DFT results

A substitutional oxygen impurity at the carbon site adjacent to a vacant carbon site in 4H-CSi in P6_3mc, No. 186 (on the hexagonal site of C and the quasi-cubic site of C, net spin 1 μB at charge +1 and 0 μB at charge 0) was studied in DD-r²SCAN + one-dimensional multiphonon theory with HSE06 coupling (remark: from an extrapolated curve; other routes probably dominate; such values missed their lab check badly, and real capture can be far faster), where its direct MPE hole capture cross section at 300 K (initial charge 0) equals 1.6e-21 cm². Within r²SCAN + one-dimensional multiphonon theory with HSE06 coupling, Be on Ga's site next to Ca on Ga's site in wurtzite GaN in P63mc (net spin 1 μB at charge +1 and 0 μB at charge 0) (remark: one charge would lose its carrier to a band; other routes probably dominate; such values missed their lab check badly, and real capture can be far faster) is found to have a direct NMP electron capture cross section, 300 K, charge state +1 of 4.4e-20 cm². A scandium substitutional in C in Fd-3m, No. 227 (net spin 0 μB at charge +1 and 1 μB at charge 0) was studied in DD-r²SCAN + one-dimensional multiphonon theory with HSE06 coupling (remark: the spin is unsure; may be a broken-symmetry spin state; from an extrapolated curve; such values missed their lab check badly, and real capture can be far faster), where its direct MPE hole capture cross section at 300 K (initial charge 0) equals 1e-21 cm². Within HSE06 + one-dimensional multiphonon theory, a boron substitutional adjacent to the silicon self-interstitial in diamond cubic Si (net spin 0 μB at charge +1 and 1 μB at charge 0) (remark: one charge is never the lowest (negative U); the carrier changes its orbital on the way; such values missed their lab check badly, and real capture can be far faster) is found to have a direct MPE hole capture cross section at 300 K (initial charge 0) of 9.6e-17 cm², a direct MPE hole capture cross section at 150 K (initial charge 0) of 2.4e-17 cm², a direct MPE hole capture cross section at 450 K (initial charge 0) of 2.2e-16 cm², a hole trapping coefficient at 300 K via direct multiphonon emission, trap charge state 0 prior to capture of 1.5e-09 cm³/s and an apparent activation energy Eσ for hole capture at charge 0, from the cross-section near 300 K of 0.05 eV. Within HSE06 + one-dimensional multiphonon theory, a substitutional titanium impurity at the indium site adjacent to a vacant indium site in bixbyite In2O3 (on the In site with 6 O neighbours at a mean 2.18 Å and the In site with 6 O neighbours at a mean 2.19 Å, net spin 1 μB at charge +1 and 0 μB at charge 0) (remark: one charge is never the lowest (negative U); the host also self-traps holes; from an extrapolated curve; such values missed their lab check badly, and real capture can be far faster) is found to have a direct MPE hole capture cross section at 300 K (initial charge 0) of 1.1e-15 cm², a direct MPE hole capture cross section at 150 K (initial charge 0) of 1.1e-15 cm², a direct MPE hole capture cross section at 450 K (initial charge 0) of 1.1e-15 cm², a hole trapping coefficient at 300 K via direct multiphonon emission, trap charge state 0 prior to capture of 5.8e-09 cm³/s and an apparent activation energy Eσ for hole capture at charge 0, from the cross-section near 300 K of 0.00 eV. A substitutional germanium impurity at the silicon site adjacent to a substitutional hafnium impurity at the silicon site in β-N4Si3 in P6_3/m, No. 176 (net spin 1 μB at charge -1 and 0 μB at charge -2, in a metastable form at charge -2) was studied in DD-r²SCAN + one-dimensional multiphonon theory with HSE06 coupling (remark: one charge is never the lowest (negative U); such values missed their lab check badly, and real capture can be far faster), where its direct NMP electron capture cross section, 300 K, charge state -1 equals 8e-17 cm². Within r²SCAN + one-dimensional multiphonon theory with HSE06 coupling, Hf on In's site next to W on In's site in InGaZnO4 in P2/m (with its cations ordered, on the In site with 6 O neighbours at a mean 2.19 Å and the In site with 6 O neighbours at a mean 2.19 Å, net spin 1 μB at charge +3 and 2 μB at charge +2, in a metastable form at charge +3) (remark: the pair isn't bound at some charges; the repulsion is overstated; such values missed their lab check badly, and real capture can be far faster) is found to have a direct MPE hole capture cross section at 300 K (initial charge +2) of 7e-23 cm². Within HSE06 + one-dimensional multiphonon theory, a substitutional fluorine impurity at the oxygen site adjacent to a substitutional tin impurity at the silicon site in low quartz (O2Si) (net spin 1 μB at charge 0 and 0 μB at charge -1, in a metastable form at charge 0) (remark: it has rearranged away from the named sites; one vibration describes it poorly; such values missed their lab check badly, and real capture can be far faster) is found to have a direct NMP electron capture cross section, 300 K, charge state 0 of 3.3e-21 cm², a direct NMP electron capture cross section, 150 K, charge state 0 of 8.5e-22 cm², a direct NMP electron capture cross section, 450 K, charge state 0 of 1.4e-20 cm², a nonradiative electron capture coefficient at 300 K, direct multiphonon emission, for a center initially in charge state 0 of 5.5e-14 cm³/s and an activation energy of the electron capture cross-section near 300 K, charge state 0 of 0.08 eV.